Crystal  Case  Method  Bader partial charge on the reacting W atom in the transition-state structure [e]  Bader partial charge on the reacting C atom in the transition-state structure [e]  Bader partial charge on the reacting H atom in the transition-state structure [e]
W(110), with half a layer of O in threefold hollows (2×1)  reaction Ru(EtCp)2 → C14H17Ru* + H* (by C-H scission, on the surface's metal atoms; Ru(EtCp)2 = bis(ethylcyclopentadienyl)ruthenium) at a full inhibitor layer of (dimethylamino)trimethylsilane (bound by SiMe3(NMe2) → SiC3H9* + C2H6N*; 1.2 per nm²), 1.70 nm² cell  r²SCAN+rVV10  0.68  -0.36  -0.08